DFT results

- Fe replacing Ga or In at the interface of In0.25Ga0.75As grown on GaAs(001), 1.56×10¹⁴ per cm²: r²SCAN relative energy (Ga site in bulk-like In0.25Ga0.75As vs. main interface site) -0.01 eV
- Zr2N2S(0001) (P63/mmc)/BaCO3(001) (Pnma) heterojunction: r2SCAN+rVV10 with HSE06 band edges valence band offset of Zr2N2S with respect to BaCO3 1.86 eV, conduction band offset of Zr2N2S with respect to BaCO3 -2.97 eV
- C49-TiSi2(021)/Si(110) interface with C substituted for Si, 1.19×10¹⁴ per cm²: r²SCAN (remark: an idealized interface; this method failed its lab check) Schottky barrier height for electrons 0.41 eV, ΦBp 0.37 eV
- NbIr(110) (P4/mmm) deposited on GaSb(100) (F-43m): r2SCAN+rVV10 smallest cross-interface atomic separation 2.57 angstrom